r²SCAN predicts that RuIrGa2 in P4/mmm has a Vzz at the Ru nucleus of -4.35 ×10²¹ V/m², an EFG asymmetry parameter η at the Ru site of 0.00, an abs(CQ) for Ru of 48.4 MHz, a highest ν_NQR(Ru) of 14.5 MHz, a Vzz at the Ga nucleus of 1.01 ×10²¹ V/m² and an EFG asymmetry parameter η at the Ga site of 0.91. r²SCAN predicts that Sc3SeS3 in I4132 has a Vzz at the S nucleus of 1.00 ×10²¹ V/m², an EFG asymmetry parameter η at the S site of 0.74, an abs(CQ) for S of 1.67 MHz and a highest ν_NQR(S) of 0.911 MHz. r²SCAN gives Zr2V3Fe in P63/mmc a Vzz at the Zr nucleus of 3.88 ×10²¹ V/m², an EFG asymmetry parameter η at the Zr site of 0.02, an abs(CQ) for Zr of 16.5 MHz, a highest ν_NQR(Zr) of 4.95 MHz, a Vzz at the V nucleus of -1.64 ×10²¹ V/m² and an EFG asymmetry parameter η at the V site of 0.21. r²SCAN gives La5O4(SeO3)2Br3 in C2/m a Vzz at the Se nucleus of -36.1 ×10²¹ V/m² and an EFG asymmetry parameter η at the Se site of 0.11. r²SCAN gives ZrCuZn5 in P4/mmm a Vzz at the Zr nucleus of -0.11 ×10²¹ V/m², an EFG asymmetry parameter η at the Zr site of 0.00, an abs(CQ) for Zr of 0.460 MHz, a highest ν_NQR(Zr) of 0.138 MHz, a Vzz at the Cu nucleus of -2.08 ×10²¹ V/m² and an EFG asymmetry parameter η at the Cu site of 0.00. r2SCAN+rVV10 gives Ba5SiSb2 in Pnma a Vzz at the Si nucleus of 1.83 ×10²¹ V/m², an EFG asymmetry parameter η at the Si site of 0.66, a Vzz at the Sb nucleus of 4.42 ×10²¹ V/m², an EFG asymmetry parameter η at the Sb site of 0.86, an abs(CQ) for Sb of 58.0 MHz and a highest ν_NQR(Sb) of 15.7 MHz. r²SCAN gives TiVMn in Imma a Vzz at the Ti nucleus of 0.87 ×10²¹ V/m², an EFG asymmetry parameter η at the Ti site of 0.65, an abs(CQ) for Ti of 5.17 MHz, a highest ν_NQR(Ti) of 1.06 MHz, a Vzz at the V nucleus of 2.39 ×10²¹ V/m² and an EFG asymmetry parameter η at the V site of 0.08. r²SCAN gives SrRu2Sn3 in Cmcm a Vzz at the Sr nucleus of -4.67 ×10²¹ V/m², an EFG asymmetry parameter η at the Sr site of 0.28, an abs(CQ) for Sr of 34.4 MHz, a highest ν_NQR(Sr) of 5.70 MHz, a Vzz at the Ru nucleus of 2.96 ×10²¹ V/m² and an EFG asymmetry parameter η at the Ru site of 0.89. r²SCAN gives MnFeCo14 in Cmmm a Vzz at the Mn nucleus of -0.57 ×10²¹ V/m², an EFG asymmetry parameter η at the Mn site of 0.20, an abs(CQ) for Mn of 4.51 MHz, a highest ν_NQR(Mn) of 1.34 MHz, a Vzz at the Fe nucleus of -1.82 ×10²¹ V/m² and an EFG asymmetry parameter η at the Fe site of 0.41. r²SCAN predicts that Ca2LaAu2 in P21/m has a Vzz at the La nucleus of 15.3 ×10²¹ V/m², an EFG asymmetry parameter η at the La site of 0.24, an abs(CQ) for La of 76.3 MHz and a highest ν_NQR(La) of 16.2 MHz. r2SCAN+rVV10 predicts that C13H11Cl2N2Sb in P21/m has a Vzz at the N nucleus of -5.39 ×10²¹ V/m², an EFG asymmetry parameter η at the N site of 0.06, an abs(CQ) for N of 2.67 MHz, a highest ν_NQR(N) of 2.04 MHz, a Vzz at the Sb nucleus of -71.1 ×10²¹ V/m² and an EFG asymmetry parameter η at the Sb site of 0.04. r²SCAN gives Mn2GaGe in I4mm a Vzz at the Ga nucleus of -3.50 ×10²¹ V/m², an EFG asymmetry parameter η at the Ga site of 0.00, an abs(CQ) for Ga of 14.5 MHz, a highest ν_NQR(Ga) of 7.23 MHz, a Vzz at the Ge nucleus of -10.0 ×10²¹ V/m² and an EFG asymmetry parameter η at the Ge site of 0.00. r²SCAN gives ordered YIn0.5Al0.5 in P4/mmm a Vzz at the Y nucleus of 0.12 ×10²¹ V/m², an EFG asymmetry parameter η at the Y site of 0.00, a Vzz at the In nucleus of -0.37 ×10²¹ V/m², an EFG asymmetry parameter η at the In site of 0.00, an abs(CQ) for In of 6.87 MHz and a highest ν_NQR(In) of 1.14 MHz. r2SCAN+rVV10 gives C16H19BrO3 in P-1 a Vzz at the Br nucleus of 73.4 ×10²¹ V/m², an EFG asymmetry parameter η at the Br site of 0.09, an abs(CQ) for Br of 548 MHz and a highest ν_NQR(Br) of 274 MHz. r²SCAN predicts that Co2C in Pnnm has a Vzz at the Co nucleus of -0.99 ×10²¹ V/m², an EFG asymmetry parameter η at the Co site of 0.48, an abs(CQ) for Co of 10.0 MHz, a highest ν_NQR(Co) of 2.09 MHz, a Vzz at the C nucleus of 0.77 ×10²¹ V/m² and an EFG asymmetry parameter η at the C site of 0.79. r²SCAN predicts that Y2Ni2Se in R-3m has a Vzz at the Y nucleus of -4.46 ×10²¹ V/m², an EFG asymmetry parameter η at the Y site of 0.00, a Vzz at the Ni nucleus of -2.76 ×10²¹ V/m², an EFG asymmetry parameter η at the Ni site of 0.00, an abs(CQ) for Ni of 10.8 MHz and a highest ν_NQR(Ni) of 5.40 MHz. r²SCAN predicts that Sc3Ni8Sb in R3m has a Vzz at the Sb nucleus of -1.11 ×10²¹ V/m², an EFG asymmetry parameter η at the Sb site of 0.00, an abs(CQ) for Sb of 14.5 MHz and a highest ν_NQR(Sb) of 4.35 MHz. r²SCAN predicts that AgZnAl in P3m1 has a Vzz at the Ag nucleus of -0.47 ×10²¹ V/m², an EFG asymmetry parameter η at the Ag site of 0.00, a Vzz at the Zn nucleus of -3.60 ×10²¹ V/m², an EFG asymmetry parameter η at the Zn site of 0.00, an abs(CQ) for Zn of 10.6 MHz and a highest ν_NQR(Zn) of 3.18 MHz. r²SCAN predicts that ordered Cs0.5Rb0.5N3 in I422 has a Vzz at the Cs nucleus of -0.76 ×10²¹ V/m², an EFG asymmetry parameter η at the Cs site of 0.00, an abs(CQ) for Cs of 0.063 MHz, a highest ν_NQR(Cs) of 0.014 MHz, a Vzz at the Rb nucleus of -0.169 ×10²¹ V/m² and an EFG asymmetry parameter η at the Rb site of 0.00. r2SCAN+rVV10 gives Rb3ThNp3Se8 in C2/m a Vzz at the Th nucleus of 9.95 ×10²¹ V/m², an EFG asymmetry parameter η at the Th site of 0.26, an abs(CQ) for Th of 748 MHz and a highest ν_NQR(Th) of 222 MHz. r²SCAN predicts that PuTc4As2 in Cmmm has a Vzz at the As nucleus of 14.0 ×10²¹ V/m², an EFG asymmetry parameter η at the As site of 0.16, an abs(CQ) for As of 106 MHz and a highest ν_NQR(As) of 53.0 MHz. r2SCAN+rVV10 gives CuInZrTeSe2 in Cmcm a Vzz at the Te nucleus of -8.08 ×10²¹ V/m², an EFG asymmetry parameter η at the Te site of 0.76, a Vzz at the Se nucleus of 5.65 ×10²¹ V/m² and an EFG asymmetry parameter η at the Se site of 0.00. r²SCAN predicts that Mg2AgBi in P4/mmm has a Vzz at the Bi nucleus of -15.7 ×10²¹ V/m², an EFG asymmetry parameter η at the Bi site of 0.00, an abs(CQ) for Bi of 160 MHz and a highest ν_NQR(Bi) of 26.7 MHz. r²SCAN predicts that CaRuSb2 in P4/nmm has a Vzz at the Ca nucleus of -1.48 ×10²¹ V/m², an EFG asymmetry parameter η at the Ca site of 0.00, an abs(CQ) for Ca of 1.46 MHz, a highest ν_NQR(Ca) of 0.314 MHz, a Vzz at the Ru nucleus of 3.23 ×10²¹ V/m² and an EFG asymmetry parameter η at the Ru site of 0.00.